Calculated properties

Within HSE06 hybrid DFT, BaAgAsTe₃ (P2₁/m) is found to have a calculated energy band gap of 0.62 eV.
Within r²SCAN+rVV10, Ca2AuBi (P4/mmm) is found to have a formation energy of -0.85 eV atom⁻¹.
Sc₂Rh₅ZnGe₂ (P4/mbm) was studied in r2SCAN meta-GGA, where its Zn NQCC (absolute value) equals 0.610 MHz, its highest zero-field quadrupole resonance frequency of the Zn nuclei equals 0.183 MHz, its V_zz at the Ge nucleus equals -3.59 ×10²¹ V/m², its germanium electric field gradient (EFG) asymmetry parameter equals 0.11, its Ge NQCC (absolute value) equals 17.0 MHz and its highest zero-field quadrupole resonance frequency of the Ge nuclei equals 2.83 MHz.
Mg₄TeSe₂S (P4̄m2) was studied in GW (G0W0 from r²SCAN), where its calculated energy band gap equals 3.79 eV.
Within r2SCAN meta-GGA, La2Zn3Ge (Fmmm) is found to have a V_zz at the Ge nucleus of -2.59 ×10²¹ V/m², a germanium electric field gradient (EFG) asymmetry parameter of 0.11, a Ge NQCC (absolute value) of 12.3 MHz and a highest zero-field quadrupole resonance frequency of the Ge nuclei of 2.05 MHz.
Within r2SCAN meta-GGA, Cu₂GeSe₂S (Cmc2₁) is found to have an effective mass of electrons along the crystallographic c axis of 0.069 m0, an a-axis electron effective mass of 0.13 m0 and an electron effective mass along b of 0.13 m0.
Within r2SCAN meta-GGA, Ba₂Sr₅B₄S₁₃ (C2/c) is found to have a stiffness coefficient c46 of 0.0 GPa.
Within r²SCAN+rVV10, Sr₂AuAs (Fm3̄m) is found to have a stiffness coefficient c11 of 108 GPa, a stiffness coefficient c12 of 19.7 GPa and a stiffness coefficient c44 of 23.5 GPa.
Cu₄FeS₄ (I4̄2m) was studied in r2SCAN meta-GGA, where its B_0 equals 85 GPa.
Within r2SCAN meta-GGA, MgPd₈Sb₂ (Immm) is found to have a density of states at the Fermi level of 0.29 per eV per atom.
Mn4Fe2GeSi (P-4m2) was studied in r2SCAN meta-GGA, where its stiffness coefficient c11 equals 167 GPa, its stiffness coefficient c12 equals 129 GPa, its stiffness coefficient c13 equals 60.0 GPa, its stiffness coefficient c33 equals 196 GPa, its stiffness coefficient c44 equals 81.4 GPa and its stiffness coefficient c66 equals 150 GPa.
RhSnS3 (P21/m) was studied in r²SCAN+rVV10, where its interband imaginary permittivity ε″ at 3 eV equals 12 and its interband imaginary permittivity ε″ at 5 eV equals 7.6.
Within r2SCAN meta-GGA, Na2SrIrO4 (I-4m2) is found to have an electron effective mass for density of states calculations of 19 m0, a CB effective density of states at room temperature of 2e+21 per cm³, a ΔE to next CB (same spin) of 0.01 eV, a m_h* of 6.5 m0, a m_dh* of 5.6 m0 and an effective valence band density of states (300 K) of 3.3e+20 per cm³.
Within HSE06 hybrid DFT, Cu₂HfTe₂S (C2/m) is found to have a calculated min. direct gap of 0.75 eV, a calculated band gap in the presence of spin-orbit coupling of 0.31 eV and a calculated minimum direct band gap with spin-orbit coupling of 0.67 eV.
Within r2SCAN meta-GGA, Ti₄O (Pmmm) is found to have an average Bader volume per Ti atom of 15.2 Å³ and an average Bader volume per O atom of 9.8 Å³.
Within r2SCAN meta-GGA, α-CsReO₄ is found to have an ab-plane effective electron mass of 2.7 m0 and an effective mass of electrons along the crystallographic c axis of 8.0 m0.
Within r2SCAN meta-GGA, HfZrPd (I4mm) (remark: metallic, and in good metals electrons carry most of the heat) is found to have a B/G ratio of 2.56, a longitudinal sound velocity of 4.41 km s⁻¹, a speed of sound (transverse waves) of 2.23 km s⁻¹, a Debye-averaged speed of sound of 2.50 km s⁻¹, a Debye characteristic temperature of 276 K and a lower limit of lattice thermal conductivity of 0.68 W m-1 K-1.
CaLaCu2Ga2 (P-3m1) was studied in r2SCAN meta-GGA, where its average Ca Bader charge equals 1.40 e, its average La Bader charge equals 1.45 e, its average Cu Bader charge equals -0.73 e and its average Ga Bader charge equals -0.69 e.
Within r2SCAN meta-GGA, Ba₂RhPtGa (P4/nmm) is found to have a formation energy of -0.73 eV atom⁻¹.
Sn₆PTe₃S₂ (C2/m) was studied in r²SCAN+rVV10, where its interband imaginary permittivity ε″ at 3 eV equals 18 and its interband imaginary permittivity ε″ at 5 eV equals 4.4.
Within r2SCAN meta-GGA, Sr₂Au₄In₃Al (P4̄m2) is found to have an average Bader volume per Sr atom of 20.3 Å³, an average Bader volume per Au atom of 30.5 Å³, an average Bader volume per In atom of 22.0 Å³ and an average Bader volume per Al atom of 13.2 Å³.
Within r2SCAN meta-GGA, KSb₄O₆I (P6/mmm) is found to have an average K Bader charge of 0.92 e, an average Sb Bader charge of 1.83 e, an average O Bader charge of -1.26 e and an average I Bader charge of -0.69 e.
Sr₄Hf₃SnO₁₂ (P1̄) was studied in r2SCAN meta-GGA, where its stiffness coefficient c45 equals 0.0 GPa, its stiffness coefficient c46 equals -0.4 GPa and its stiffness coefficient c56 equals 0.5 GPa.
Within r²SCAN+U, Mg₃Fe₄V₆O₂₄ (P1̄) is found to have an electron effective mass for density of states calculations of 16 m0, a CB effective density of states at room temperature of 1.6e+21 per cm³, a ΔE to next CB (same spin) of 0.01 eV, a m_h* of 10 m0, a m_dh* of 8.0 m0 and an effective valence band density of states (300 K) of 5.6e+20 per cm³.
BaCaAg₂Au₂ (P3̄m1) was studied in r2SCAN meta-GGA, where its ratio of absorption cross-section to particle volume for a small sphere suspended in water at wavelengths of 400 to 700 nm equals 35 μm²/μm³ and its ratio of absorption cross-section to particle volume for a small sphere suspended in water at wavelengths of 700 to 1350 nm equals 8.1 μm²/μm³.
Within r²SCAN+rVV10, RbGdZnS₃ (Cmcm) is found to have a hole effective mass along a of 0.40 m0, a hole eff. mass (b direction) of 4.3 m0 and a hole effective mass along [001] of 5.6 m0.
Within r2SCAN meta-GGA, Y₃Zr₇Ir₄ (C2/m) is found to have a Fermi-level DOS projected onto Y 4d orbitals (per eV per Y atom) of 0.87, a Fermi-level DOS projected onto Zr 4d orbitals (per eV per Zr atom) of 0.87 and a Fermi-level DOS projected onto Ir 5d orbitals (per eV per Ir atom) of 0.23.
Within HSE06 hybrid DFT, TlCrMo2O8 (P-3m1) is found to have a calculated min. direct gap of 4.19 eV and a calculated band gap in the presence of spin-orbit coupling of 4.15 eV.
MgZrFe4 (F-43m) was studied in r2SCAN meta-GGA, where its interband imaginary permittivity ε″ at 0.5 eV equals 62, its interband imaginary permittivity ε″ at 0.75 eV equals 63, its interband imaginary permittivity ε″ at 1 eV equals 52, its interband imaginary permittivity ε″ at 1.25 eV equals 33, its interband imaginary permittivity ε″ at 1.5 eV equals 29 and its interband imaginary permittivity ε″ at 2 eV equals 23.
Within r2SCAN meta-GGA, Mg₃NiPd₂In₃ (P6̄2m) is found to have a ratio of absorption cross-section to particle volume for a small sphere suspended in water at wavelengths of 400 to 700 nm of 18 μm²/μm³ and a ratio of absorption cross-section to particle volume for a small sphere suspended in water at wavelengths of 700 to 1350 nm of 3.6 μm²/μm³.
Within r²SCAN+U, Ca₂MnNb₂O₈ (C2/c) is found to have an average Ca Bader charge of 1.58 e, an average Mn Bader charge of 1.60 e, an average Nb Bader charge of 2.80 e and an average O Bader charge of -1.30 e.
NaMnBr₃ (Ama2) was studied in r²SCAN+U+rVV10 shifted to the HSE06 gap, where its index of refraction for a-polarized light (589 nm) equals 1.75, its RI at 589 nm (along b) equals 1.73 and its index of refraction for c-polarized light (589 nm) equals 1.77.